According to r²SCAN, YHf₄Zn₅ [No. 123] has a permittivity at 633 nm (ε1) of 3.5 and a permittivity at 633 nm (ε2) of 27. According to r²SCAN, Y3Rh2IrZn3 [P-62m] has a permittivity at 633 nm (ε1) of -1.6 and a permittivity at 633 nm (ε2) of 20. According to r²SCAN, Sr₂PdCuN [No. 123] has a permittivity at 633 nm (ε1) of 7.9 and a permittivity at 633 nm (ε2) of 14. According to r2SCAN+rVV10, Rb4AuO [Cmcm] has a permittivity at 633 nm (ε1) of 0.88 and a permittivity at 633 nm (ε2) of 1.1. At the r²SCAN level, Sc₂Mn₃Ru [No. 194] shows a permittivity at 633 nm (ε1) of -2.0 and a permittivity at 633 nm (ε2) of 25. At the r²SCAN level, YSc₂Ag [No. 71] shows a permittivity at 633 nm (ε1) of -0.69 and a permittivity at 633 nm (ε2) of 15. At the r²SCAN level, Sc₂ZrSnB [No. 123] shows a permittivity at 633 nm (ε1) of 11 and a permittivity at 633 nm (ε2) of 22. According to r²SCAN, BaAu₅Ge₂ [No. 71] has a permittivity at 633 nm (ε1) of 0.81 and a permittivity at 633 nm (ε2) of 19. According to r²SCAN, ScZr₂Ag [No. 8] has a permittivity at 633 nm (ε1) of -3.8 and a permittivity at 633 nm (ε2) of 25. At the r2SCAN+rVV10 level, La₄ScTe₅ [No. 166] shows a permittivity at 633 nm (ε1) of 0.41 and a permittivity at 633 nm (ε2) of 3.7. According to r²SCAN, Fe₃Ga [No. 223] has a permittivity at 633 nm (ε1) of -7.9 and a permittivity at 633 nm (ε2) of 21. According to r²SCAN, TaVNi [Amm2] has a permittivity at 633 nm (ε1) of -3.2 and a permittivity at 633 nm (ε2) of 28. At the r²SCAN level, Sr₂Ni₄ZnGe₃ [No. 115] shows a permittivity at 633 nm (ε1) of -6.4 and a permittivity at 633 nm (ε2) of 13. According to r²SCAN, Hf₃ZrN [No. 71] has a permittivity at 633 nm (ε1) of -2.9 and a permittivity at 633 nm (ε2) of 19. At the r²SCAN level, AgZnIn2 [R-3m] shows a permittivity at 633 nm (ε1) of -26 and a permittivity at 633 nm (ε2) of 21. At the r²SCAN level, Sc₈P₃Se₄ [No. 12] shows a permittivity at 633 nm (ε1) of 1.6 and a permittivity at 633 nm (ε2) of 5.4. At the r²SCAN level, Cu₂AgAl₂ [No. 127] shows a permittivity at 633 nm (ε1) of -22 and a permittivity at 633 nm (ε2) of 41. According to r²SCAN, Ba₃Au₂Ge₂ [No. 71] has a permittivity at 633 nm (ε1) of 4.2 and a permittivity at 633 nm (ε2) of 12. According to r²SCAN, ScCo₃Si₇ [No. 167] has a permittivity at 633 nm (ε1) of 21 and a permittivity at 633 nm (ε2) of 25. According to r²SCAN, CaNi [No. 63] has a permittivity at 633 nm (ε1) of -3.1 and a permittivity at 633 nm (ε2) of 17. According to r²SCAN, La2Pt4Ge3P [Pm] has a permittivity at 633 nm (ε1) of -1.5 and a permittivity at 633 nm (ε2) of 12. According to r2SCAN+rVV10, La6Sb3P2Te [C2/m] has a permittivity at 633 nm (ε1) of 8.3 and a permittivity at 633 nm (ε2) of 7.9. At the r²SCAN level, CaMg₂Ag₄Zn [No. 166] shows a permittivity at 633 nm (ε1) of -15 and a permittivity at 633 nm (ε2) of 9.9. At the r²SCAN level, HfCoNiPt [No. 47] shows a permittivity at 633 nm (ε1) of 20 and a permittivity at 633 nm (ε2) of 36. At the r²SCAN level, ScMg₄Rh₅ [No. 123] shows a permittivity at 633 nm (ε1) of -4.9 and a permittivity at 633 nm (ε2) of 13. At the r²SCAN level, Hf2MoAl3 [R-3m] shows a permittivity at 633 nm (ε1) of -0.26 and a permittivity at 633 nm (ε2) of 19. At the r²SCAN level, Y2Co2In [Immm] shows a permittivity at 633 nm (ε1) of -1.8 and a permittivity at 633 nm (ε2) of 18. At the r2SCAN+rVV10 level, Y₃BiTe₂ [No. 71] shows a permittivity at 633 nm (ε1) of 4.8 and a permittivity at 633 nm (ε2) of 4.2. According to r²SCAN, Pd₆Zn₂As [No. 136] has a permittivity at 633 nm (ε1) of -6.1 and a permittivity at 633 nm (ε2) of 19. At the r2SCAN+rVV10 level, AuSn₃As [No. 12] shows a permittivity at 633 nm (ε1) of -0.74 and a permittivity at 633 nm (ε2) of 21. At the r²SCAN level, ZrAg5 [C2/m] shows a permittivity at 633 nm (ε1) of -7.9 and a permittivity at 633 nm (ε2) of 17. According to r²SCAN, Mg4Ag2Ga [R-3m] has a permittivity at 633 nm (ε1) of -28 and a permittivity at 633 nm (ε2) of 23.